First-principles data

| formula | space group | method | result |
|---|---|---|---|
| Fe6Ti5Hf | Cmmm, orthorhombic | DFT-r2SCAN | occupation n_5d per Hf atom 3.3; E_F-referenced center of mass of the occupied Hf 5d partial DOS -2.89 eV; occupation n_3d per Ti atom 2.9; E_F-referenced center of mass of the occupied Ti 3d partial DOS -2.46 eV; occupation n_3d per Fe atom 7.0; E_F-referenced center of mass of the occupied Fe 3d partial DOS -2.08 eV |
| Al3Ni2CoHf3 | P-62m, hexagonal | DFT-r2SCAN | occupation n_5d per Hf atom 3.1; E_F-referenced center of mass of the occupied Hf 5d partial DOS -2.48 eV; occupation n_3d per Co atom 8.1; E_F-referenced center of mass of the occupied Co 3d partial DOS -1.61 eV; occupation n_3d per Ni atom 8.8; E_F-referenced center of mass of the occupied Ni 3d partial DOS -2.45 eV |
| In9Ag2Ba | P6/mmm, hexagonal | DFT-r2SCAN | occupation n_5p per In atom 2.0; E_F-referenced center of mass of the occupied In 5p partial DOS -3.27 eV |
| BiLi6CsO6 | R-3m, rhombohedral | DFT-r2SCAN | occupation n_2p per O atom 5.3; centroid of the occupied O 2p PDOS (E_VBM = 0) -1.32 eV |
| C10H6CuN4NiS4 | P4_2/mmc, tetragonal | r2SCAN+rVV10 | occupation n_2p per N atom 3.1; centroid of the occupied N 2p PDOS (E_VBM = 0) -6.13 eV; occupation n_1s per H atom 0.6; centroid of the occupied H 1s PDOS (E_VBM = 0) -8.12 eV; occupation n_3p per S atom 4.3; centroid of the occupied S 3p PDOS (E_VBM = 0) -3.63 eV |
| NbTa4Ti | P-3m1, trigonal | DFT-r2SCAN | occupation n_3d per Ti atom 2.8; E_F-referenced center of mass of the occupied Ti 3d partial DOS -1.28 eV; occupation n_5d per Ta atom 4.0; E_F-referenced center of mass of the occupied Ta 5d partial DOS -1.67 eV; occupation n_4d per Nb atom 4.4; E_F-referenced center of mass of the occupied Nb 4d partial DOS -1.66 eV |
| Pb2TlNaI6 | R3, rhombohedral | r2SCAN+rVV10 | occupation n_6s per Tl atom 2.0; centroid of the occupied Tl 6s PDOS (E_VBM = 0) -3.89 eV; occupation n_6p per Tl atom 1.0; occupation n_6s per Pb atom 2.0; centroid of the occupied Pb 6s PDOS (E_VBM = 0) -7.13 eV; occupation n_6p per Pb atom 1.6 |
| In4Sn3O12 | P-1 | DFT-r2SCAN | occupation n_5p per Sn atom 0.9; centroid of the occupied Sn 5p PDOS (E_VBM = 0) -3.45 eV; occupation n_2p per O atom 5.0; centroid of the occupied O 2p PDOS (E_VBM = 0) -2.05 eV |
| paracostibite cobalt sulfoantimonide | - | DFT-r2SCAN | occupation n_3d per Co atom 7.9; centroid of the occupied Co 3d PDOS (E_VBM = 0) -1.61 eV; occupation n_5s per Sb atom 1.7; centroid of the occupied Sb 5s PDOS (E_VBM = 0) -9.20 eV; occupation n_5p per Sb atom 3.1; centroid of the occupied Sb 5p PDOS (E_VBM = 0) -3.48 eV |
| uvarovite (Cr2Ca3Si3O12) | - | r2SCAN+U | occupation n_3d per Cr atom 4.1; centroid of the occupied Cr 3d PDOS (E_VBM = 0) -2.06 eV; occupation n_3p per Si atom 0.9; centroid of the occupied Si 3p PDOS (E_VBM = 0) -4.86 eV; occupation n_2p per O atom 5.2; centroid of the occupied O 2p PDOS (E_VBM = 0) -3.22 eV |
| Zn3Ag2Y2 | C2/m, monoclinic | DFT-r2SCAN | occupation n_4d per Y atom 2.5; E_F-referenced center of mass of the occupied Y 4d partial DOS -1.94 eV; occupation n_4d per Ag atom 9.8; E_F-referenced center of mass of the occupied Ag 4d partial DOS -5.34 eV; occupation n_3d per Zn atom 10; E_F-referenced center of mass of the occupied Zn 3d partial DOS -7.42 eV |
| Al3Ag5 | Pmm2, orthorhombic | DFT-r2SCAN | occupation n_4d per Ag atom 9.8; E_F-referenced center of mass of the occupied Ag 4d partial DOS -5.48 eV; occupation n_3p per Al atom 2.5; E_F-referenced center of mass of the occupied Al 3p partial DOS -3.92 eV |